compound	symmetry	system	theory	remark	result
Zn8Ir	I4/mmm, #139	(100) face, thickness t = 12.2 Å	GGA-PBEsol	-	surface energy γ 1.09 J/m^2
9R-BaRuO3	R-3m	S substituting for O (site 2 of 2), 1 in 18	HSE06 hybrid DFT	-	DOS within ~0.4 eV of E_F 0.184 states/eV per atom
Pt7Cu	Fm-3m	Ni substituting for Cu, 1 in 4	PBEsol+SOC	doubtful: the run may have ended in a false, metastable or unconverged electronic or spin state	DOS within ~0.4 eV of E_F 1.277 states/eV per atom; total magnetization of the cell 0.003 μB; maximum atom-resolved spin moment 0.001 μB
Sn3GeO8	Pmmm, #47	P at the O position (site 4 of 4), 1 in every 16 substituted	GGA-PBEsol	-	calculated energy gap between occupied and unoccupied states 0.000 eV
LaCoGe2Si	Fmm2	-	r2SCAN meta-GGA	-	incompressibility 108 GPa
Fe3Si	Fm-3m, #225	vanadium at the Si position, 1 in every 8 substituted	PET-OMat-S (machine-learned potential)	-	energy of substitution 1.02 eV
TiAu3NaTe4	P-43m, #215	Se at the Te position, 1 in every 16 substituted	r2SCAN meta-GGA	-	lattice parameter a 6.461 Å; avg. dopant–NN distance (5 neighbors) 2.650 Å; relative change in volume per atom -1.112 %
Sn2LaBa3O9	P-3m1, #164	-	r2SCAN meta-GGA	-	lattice parameter a 6.041 Å; unit-cell parameter c 7.545 Å
Cu7CaO12	Im-3, #204	neutral N interstitial, 40-atom supercell, referenced to the pure elements	PET-OMAD-S (machine-learned potential)	-	ΔE_f 1.61 eV
Al2CoIr	-	(110)-oriented slab, t ≈ 10 Å, outermost Al atoms replaced with Si	GGA-PBEsol	-	DOS within ~0.2 eV of E_F 0.442 states/eV per atom
HgCd4S3Te2	Cm, #8	(010) face, thickness t = 6.5 Å	r²SCAN+D4	-	ionization energy 5.69 eV
Y2CaO2	I4/mmm, #139	(100) face, thickness t = 9.7 Å	DFT-LDA	doubtful: it includes the strain energy of another functional's geometry	surface energy γ 0.87 J/m^2